DFT results

r²SCAN on HSE06 geometries run on m-HfO2, N_O–N_O complex, net charge +1, electron spin 1/2, host O sites with 3 bonds to Hf averaging 2.08 Å and 3 averaging 2.08 Å, symmetry close to C1 finished: total spin population on the Hf atoms = 0.08 electrons, total spin population on the N atoms = 0.83 electrons, total spin population on the O atoms = 0.09 electrons